Computed values

Zr₂PdPtCu₂In₂ (space group P4̄m2) was studied in DFT-r2SCAN, where its volume-normalised absorption cross-section of a small spherical particle in water over 400–700 nm equals 14 μm²/μm³ and its volume-normalised absorption cross-section of a small spherical particle in water over 700–1350 nm equals 4.7 μm²/μm³.

K₂AmTe₃O₁₂ (space group R3̄m) was studied in DFT-r2SCAN, where its potassium 3p occupation number per atom equals 6.0, its barycentre of the filled part of the K 3p band referenced to the valence band edge Ev equals -12.98 eV, its americium 6d occupation number per atom equals 1.4, its barycentre of the filled part of the Am 6d band referenced to the valence band edge Ev equals -3.81 eV, its americium 5f occupation number per atom equals 5.9 and its barycentre of the filled part of the Am 5f band referenced to the valence band edge Ev equals -1.07 eV.